Al2O3 on InGaZn4O7 (both amorphous), O atom (bonded to 2 Zn at 1.89 to 1.96 Å and 1 In at 2.01 Å; 4.7 Å from the defect's centre; 6.3 Å into the amorphous InGaZn4O7 from the interface) at N on O's site with added H (charge 0; 6.8 Å into the amorphous InGaZn4O7 from the interface) in a stack | r2SCAN ΔSCF on HSE06 geometries (remark: atoms' shifts narrowly missed their lab check; one small model of the interface; includes a wider rearrangement of the stack) | EB(O 1s, with defect) − EB(O 1s, same atom without defect): -0.17 eV
HfO2 on Al2O3 (both amorphous), O atom (bonded to 4 Hf at 2.05 to 2.37 Å; 2.3 Å from the defect's centre; 2.4 Å into the amorphous HfO2 from the interface) at interstitial H (charge -1; 3.5 Å into the amorphous HfO2 from the interface) in a stack | PBEsol ΔSCF on HSE06 geometries (remark: atoms' shifts narrowly missed their lab check; one small model of the interface; includes a wider rearrangement of the stack) | ΔBE(O 1s) vs. the interior mean of defect-free amorphous HfO2: 0.17 eV | initial-state contribution to the O 1s core-level shift relative to the mean line position inside defect-free amorphous HfO2: 0.19 eV | final-state term in ΔEB(O 1s), taking the interior mean of the defect-free amorphous HfO2 as zero: -0.02 eV
HfZrO4 (Pc), La-W pair (LaZr–WHf), polar orthorhombic phase, Hf and Zr in alternate (001) planes, charge +1, atom: O with 1 W at 1.88 Å, 1 Zr at 2.19 Å and 1 La at 2.28 Å, 1.9 Å from the defect | HSE06 ΔSCF on r2SCAN geometries (remark: such values missed their lab check) | O 1s core-level shift relative to the same site in the perfect crystal: 0.71 eV | O 1s BE shift referenced to the mean over O sites in the pristine host: 0.47 eV
amorphous SiO2 film with Mo(110) top and bottom electrodes and 1.8 × 10¹⁴ cm⁻² of extra oxygen, O atom (bonded to 1 Si at 1.57 Å and 1 La at 2.24 Å with an angle of 120°; bonded to the added La; 3.5 Å into the amorphous SiO2 from the electrode's outer plane) at La on Si's site (3.9 Å into the amorphous SiO2 from the electrode's outer plane) in a stack | PBEsol ΔSCF on r2SCAN geometries (remark: atoms' shifts narrowly missed their lab check; one small model of the interface; the stack has a lower, rebuilt form; includes a wider rearrangement of the stack; atoms move off their sites; the shift's zero is unsure by a few tenths of an eV) | ΔEB(O 1s) relative to the mean EB 3 to 5.5 Å from the metal in amorphous SiO2 without the defect: -2.55 eV | initial-state part of the O 1s XPS chemical shift, measured from the mean line position 3–5.5 Å away from the metal in amorphous SiO2 with the defect absent: -1.41 eV | total minus initial-state O 1s binding-energy shift, both referenced to the average 3–5.5 Å from the metal in amorphous SiO2 without the defect: -1.14 eV
SiO2 layer on the (111) surface of silicon, O atom (bonded to 2 Si at 1.62 to 1.63 Å with an angle of 168°; 2.2 Å from the defect's centre; 3.1 Å into the amorphous SiO2 from the interface) at an O vacancy (charge 0; 1.0 Å into the amorphous SiO2 from the interface) in a stack | r2SCAN ΔSCF on HSE06 geometries (remark: atoms' shifts narrowly missed their lab check; one small model of the interface) | EB(O 1s, with defect) − EB(O 1s, same atom without defect): -0.23 eV
amorphous HfO2 on monolayer WSe2, O atom (bonded to 4 Hf at 2.11 to 2.27 Å; 2.6 Å from the defect's centre; 5.0 Å into the amorphous HfO2 from the interface) at an O vacancy (charge 0; 6.4 Å into the amorphous HfO2 from the interface) in a stack | HSE06 ΔSCF on HSE06+D3(BJ) geometries (remark: atoms' shifts narrowly missed their lab check; one small model of the interface) | EB(O 1s, with defect) − EB(O 1s, same atom without defect): -0.08 eV
HfO2/SiO2 gate stack on Si(001), O atom (bonded to 2 Si at 1.65 to 1.66 Å with an angle of 145°; 1.7 Å from the defect's centre; 0.1 Å into the Si from the Si/SiO2 interface at the channel's upper face) at a Si dangling bond (backed by two Si and one O) (charge 0; spin moment 1 μB; 0.6 Å into the Si from the Si/SiO2 interface at the channel's upper face) in a stack | HSE06 ΔSCF (remark: atoms' shifts narrowly missed their lab check; one small model of the interface; the mean of any spin-split line; includes this model's interface dipole) | O 1s core-electron binding energy (CEBE) minus its mean inside the amorphous SiO2 on the channel's top face without the defect: -1.14 eV
amorphous indium gallium zinc oxide with an atomic ratio of In:Ga:Zn = 2:1:3, O atom (of a hydroxyl; neighbours Zn at 1.99 Å (which has 4 O), Zn at 2.02 Å (4 O), Zn at 2.02 Å (3 O); H at 1.001 Å; 1.0 Å from the defect) at interstitial H (charge -1; as a hydroxyl; nearest metals Zn at 2.1 Å, Zn at 2.3 Å, Zn at 2.4 Å, In at 2.5 Å and In at 2.7 Å) | HSE06 ΔSCF on r2SCAN geometries (remark: a learned potential made the glass; the structure isn't a minimum in HSE06; metals trap two of the electrons, and in HSE06 such forms are almost never as stable as charge +1; includes a lasting rearrangement of the glass; without the cell's charged background, about 0.2 eV higher per unit of positive charge) | core-electron binding energy shift ΔCEBE of O 1s from the O mean in the defect-free film: 1.06 eV